| Formula | Space group | System | Functional | Heat-carrier mean free path (median) [nm] | Median speed of heat-carrying phonons [km/s] | Thermal-conductivity-weighted median phonon lifetime [ps] |
|---|---|---|---|---|---|---|
| CsRb3Mg2Pb2 | Pm | at 300 K | DFT-r2SCAN | 8.9 | 1.3 | 7.0 |